DFT-HSE06 gives Ag3NbSeTe3 (space group R3m, No. 160) (Cm-type order, 50% pairs of dissimilar atoms) an energy relative to the R3m ordering of -0.004 meV atom⁻¹.

DFT-PBEsol predicts that AgInSe2 (AISe) (space group Pm, No. 6) (Pm-type order, 67% pairs of dissimilar atoms) has an energy relative to the R3m ordering of -54.55 meV atom⁻¹.